First-principles data

PBEsol ΔSCF on r2SCAN+rVV10 geometries run on uncovered (0001) face of cobalt, surface Co atom (bonded to 9 Co, and to 2 O of the adsorbate; 0.2 Å above the adsorbate-free surface's top heavy atom) beside reacted H2O2 (split into 2 × OH (on Co)), θ = 1.19 nm⁻² (remark: its calibration, in a metal, may not carry over; other products may be lower; about the mean of a spin-split line) finished: Co 2p3/2 binding energy (referenced to the Fermi level, calibrated to one measured line) = 778.18 eV
r2SCAN ΔSCF run on a-In–Ga–Zn–O with cation ratio In:Ga:Zn = 4:2:3, metal atom (of those within 4 Å) whose 1s level changes most at interstitial H (charge +1) (remark: not checked against measurements; a learned potential made the glass; some sites include a lasting rearrangement of the glass) finished: Zn 2p ΔBE spread (1σ over the 11 selected sites that are Zn) = 0.21 eV
rev-vdW-DF2 run on *CH3CH(CH3)OH → *CH3CH(CH2)OH + *H on CO*-precovered Rh(111), 9.9 CO* nm⁻², 1.01 nm² surface supercell (remark: this method missed its lab check on clean surfaces' barriers) finished: activation energy (E_a) relative to the adsorbed reactant state = 0.78 eV, E_TS(covered) − E_TS(clean), both relative to the gas phase = 0.20 eV
hybrid DFT (HSE06) run on m-HfO2, Hf monovacancy, total magnetic moment 0 μB for q = -2 and 1 μB for q = -3, metastable configuration at q = -3 (remark: one charge is never the lowest (negative U); the carrier changes its orbital on the way; one vibration describes it poorly; from an extrapolated curve; such barriers missed their lab check, and real ones can be far lower) finished: classical barrier for electron capture at charge state -2 (configuration-coordinate diagram) = 0.14 eV, ΔE_b for e⁻ capture (Marcus), initial charge state -2 = 0.00 eV
HSE06//r2SCAN+rVV10 run on OH-terminated amorphous SiO2 (restructured, HCl uptake of 1.4 molecules nm⁻²), surface unit cell of 1.45 nm² (remark: a rebuilt layer, which a real surface needn't reach; one patch of a glass that a learned potential made) finished: change in the vacuum level from the unmodified surface, with potentials aligned deep in the slab = 0.67 eV
r2SCAN+rVV10 run on amorphous SiOCN network in which 11% of the atoms are hydrogen (simulation cell Si40O40N18C10H14), one HCl molecule, at the limiting aperture of a single model cell, centered 1.96 Å from the closest atom of the undeformed glass, with a nearest contact of 2.07 Å from diffusant H to network O (remark: the glass is a bond-switching model; for the intact gas, which may also react with the glass) finished: jump distance = 0.8 angstrom, maximum host-atom displacement between the endpoints of the migration step = 0.4 angstrom, E_m of that single hop from its higher-energy site (coarser settings) = 0.06 eV, activation energy for that single hop out of the deeper well (coarser computational settings) = 0.08 eV
r2SCAN+rVV10//rev-vdW-DF2 run on SiH3CH3 adsorbed on Si-terminated TiSi(210) (axes b < c < a) (remark: the same calculation in rev-vdW-DF2 missed its lab check on binding energies) finished: free energy of adsorption with harmonic vibrational contributions at 200 °C and 10 Pa = 0.01 eV, free energy of adsorption with harmonic vibrational contributions at 300 °C and 10 Pa = 0.26 eV, free energy of adsorption with harmonic vibrational contributions at 400 °C and 10 Pa = 0.51 eV
PBEsol on HSE06 geometries run on Si-I, complex formed by a N interstitial defect and substitutional As, charge state +1, total spin 1/2, approximate point group C1 (remark: this charge is never the stable one) finished: spin population summed over all As atoms = 0.01 electrons, spin population summed over all N atoms = 0.01 electrons, spin population summed over all Si atoms = 0.98 electrons
DFT (r2SCAN) run on amorphous InGaZnO4 of low density (5.53 g/cm³), Zn atom (bonded to 4 O; 2.36 Å from the defect) at interstitial H (charge -1; as a hydroxyl; nearest metals Zn at 2.4 Å, Zn at 2.4 Å, Ga at 2.5 Å, In at 2.9 Å and Ga at 2.9 Å) (remark: such values missed their lab check; a learned potential made the glass; metals trap two of the electrons, and in HSE06 such forms are almost never as stable as charge +1; includes a lasting rearrangement of the glass) finished: ⁶⁷Zn NMR quadrupolar coupling parameter C_Q = 29.7 MHz, asymmetry parameter η of the electric field gradient tensor = 0.65
r2SCAN+rVV10 run on free-standing ZrO2 slab (parent phase: monoclinic P21/c, orientation: (011), cation layers: 4), zero adsorbate coverage (remark: not checked against measurements; the k-mesh can miss a band edge) finished: depth of the bulk conduction band minimum below the mean vacuum level of the two faces = 2.18 eV
ωB97M-V/SMD//B3LYP-D4 run on Si-Ge bond breaking by H3PO4(aq) in SiGe modeled as a SiH2(GeH3)-GeH3 cluster, extra explicit H2O: 3, etchant: 1 mol/L, pathway: direct, no adduct (remark: this method missed its lab check; ωB97M-V's barriers for Ge and SiGe are far above those from measured etch rates) finished: ΔE‡_elec(gas) contribution to ΔG‡ (25 °C) = 71.5 kJ mol⁻¹, implicit-solvent correction to the activation free energy at 25 °C = -13.6 kJ mol⁻¹, ΔZPE term of the free-energy barrier ΔG‡ at 25 °C = 1.6 kJ mol⁻¹, thermal enthalpy contribution to ΔG‡ at 25 °C = -0.9 kJ mol⁻¹, entropy correction (-TΔS) to the Gibbs activation energy at 25 °C = 55.7 kJ mol⁻¹
DFT (r2SCAN) run on AlN (P6_3mc, hexagonal), ordered alloy with Sc substituting for 1 of 2 Al atoms, wurtzite phase, neutral P3m1 AlScN2 cell with complete (0001) layers of Sc, sheared on the (10-10) plane in the [-12-10] direction, remaining stresses relaxed to zero finished: separation of the aluminum–nitrogen neighbours most extended by the load when sheared to 0% strain = 1.980 angstrom, separation of the aluminum–nitrogen neighbours most extended by the load when sheared to 1.4% strain = 1.986 angstrom, separation of the aluminum–nitrogen neighbours most extended by the load when sheared to 3.5% strain = 1.996 angstrom, separation of the aluminum–nitrogen neighbours most extended by the load when sheared to 7% strain = 2.012 angstrom, separation of the aluminum–nitrogen neighbours most extended by the load when sheared to 10.5% strain = 2.027 angstrom, separation of the aluminum–nitrogen neighbours most extended by the load when sheared to 14% strain = 2.040 angstrom
DFT (r2SCAN) run on near-interfacial H_i defect in the SiO2-on-4H-SiC(1-100) structure, 2.9 Å into the 4H-SiC from interface 1, bonded to 1 C + 1 Si at charge +1, bonded to 3 Si at charge -1, Fermi level at the VBM of 4H-SiC, against H2 molecules (remark: one site in one model; its depth differs with its charge; not checked against measurements) finished: ΔE_f, charge state -1 = 3.81 eV
transition-state theory on ωB97M-V//r2SCAN+rVV10 run on NH2/NH-terminated amorphous Si3N4 (4.3 NH2/nm², 4.3 NH/nm²), bis(cyclopentadienyl)dimethylhafnium adsorbed on a full inhibitor layer of acetylacetone (enol) (bound by Hacac + NH2* → C5H7O2* + NH3; 3.4 per nm²), 1.16 nm² surface unit cell (remark: not checked against measurements; one patch of a glass that a learned potential made; the slab has a lower form; with estimated vibrations) finished: Arrhenius activation energy of molecular desorption at 250 °C = 0.74 eV, lg(k_des/s⁻¹), molecular desorption, T = 150 °C = 8.9, lg(k_des/s⁻¹), molecular desorption, T = 250 °C = 10.7, lg(k_des/s⁻¹), molecular desorption, T = 350 °C = 11.8
transition-state theory on r2SCAN-D4//PBE0-D3(BJ) run on gas-phase reaction SiMe3(OEt) + H2O → SiMe2(OH)(OEt) + CH4 (remark: not checked against measurements; the barrier from the reactants' complex may be much higher) finished: base-10 logarithm of the per-molecule reaction rate in s⁻¹ at 200 °C and p(co-reactant) = 100 Pa = -16.7, base-10 logarithm of the per-molecule reaction rate in s⁻¹ at 300 °C and p(co-reactant) = 100 Pa = -13.4, base-10 logarithm of the per-molecule reaction rate in s⁻¹ at 400 °C and p(co-reactant) = 100 Pa = -11.1
DFT-PBEsol run on single ruthenium adatom on a bare InAs(110) surface (remark: the same calculation in r2SCAN+rVV10 missed its lab check on metal adatoms; the adatom is metastable, as it's lower once it enters or rearranges the surface; functionals disagree on its spin) finished: adatom binding energy relative to the free atom (negative = bound) = -4.008 eV
DD-RSH-CAM run on tungstenite (WS2) (P6_3/mmc, hexagonal), H interstitial defect (remark: a charge may not be stable; not checked against measurements) finished: zero-phonon line energy E_ZPL for capture of a hole by the defect with charge 0 = 1.02 eV, reorganisation energy λ for hole capture by a centre of charge 0 = 0.68 eV, average phonon energy for hole capture in charge state 0 = 51 meV, lower-bound estimate of the Huang–Rhys parameter S for hole trapping in charge state 0 = 13.3, classical hole capture barrier (q = 0) = 0.04 eV
DFT (r2SCAN) run on bcc Ta(110) / bcc W(110) junction, stack given from the bottom up, maximum strain 2.1%, parallel close-packed rows (remark: an idealized interface) finished: vertical distance between the facing atomic planes of Ta below and W above = 2.26 angstrom, shortest Ta–W distance across the interface between the lower Ta and upper W slabs = 2.78 angstrom
DFT (r2SCAN) run on a-In–Ga–Zn–O with cation ratio In:Ga:Zn = 2:1:3, Zn atom (bonded to 4 O; 3.74 Å from the defect) at an O vacancy (charge +2; the missing O was bonded to 1 In and 2 Zn; nearest metals Zn at 2.2 Å, Zn at 2.3 Å, In at 2.4 Å, Zn at 3.1 Å and In at 3.1 Å) (remark: such values missed their lab check; a learned potential made the glass) finished: ⁶⁷Zn NMR quadrupolar coupling parameter C_Q = 39.2 MHz, asymmetry parameter η of the electric field gradient tensor = 0.31
LAK + Boltzmann transport with a constant relaxation time run on purple plague (AuAl2) (Fm-3m, cubic), relaxed using the r2SCAN functional (remark: the same calculation in r2SCAN missed its lab check on Hall coefficients for a constant mean free path) finished: 295 K ordinary Hall coeff. (low field, − for electrons, + for holes) = 1.60 ×10⁻¹⁰ m³/C
hybrid DFT (HSE06) run on F dopant at the O site of amorphous Ga-Zn-O with cation ratio Ga:Zn = 1:5, on O site, pre-defect bond distances 1.82 Å to Ga and 1.96/2.02/2.38 Å to Zn (remark: a learned potential made the glass; not checked against measurements; one site in one model) finished: transition level ε(1+/1-) measured down from the CBM = -0.25 eV
rev-vdW-DF2 run on reaction Mo(acac)3* + H* → Mo(acac)2* + Hacac* on Mo(110), Hacac: acetylacetone (enol), acac: acetylacetonate (remark: this method missed its lab check; the saddle is only one stage's, and another may be higher; a much lower path may exist; DFT didn't follow the whole path) finished: energy barrier measured from the isolated adsorbed reactants = 2.19 eV
r2SCAN+rVV10 run on ZrO2:Si (Pca2₁, Si on 6.25% of cation sites), (001) epitaxial film, -1% biaxial strain, alloy modeled by one Zr30Si2O64 SQS (remark: not checked against measurements) finished: mean static dielectric constant at fixed strain = 26.0, ε_zz^S (static, z along the film normal) = 31.4, ε_∞ (mean) = 4.93, clamped static relative permittivity along a (long axis) = 19.3, b-axis static k value at fixed strain = 27.2, static dielectric constant along the polar c axis at fixed strain = 31.4
DFT (LDA) run on wurtzite AlN with La on 25% of the cation sites, with the dopants confined to every second basal plane, stress-free, Al36La12N48 cell finished: √(C_33^D/ρ) = 7.78 km/s